Simulation summary

Crystal & Space group & System & Theory & Result \\
\hline
chalcopyrite magnesium silicon diphosphide & I-42d & S-for-P substitution (S(P)), 1/20 substitution & PET-OMat-S (machine-learned potential) & substitutional energy -0.29 eV \\
HfZr2N & Cmc21 & (100) surface, 8.0 Å film & rev-vdW-DF2 & average DOS within approximately ±0.2 eV of the Fermi level 0.900 states/eV per atom \\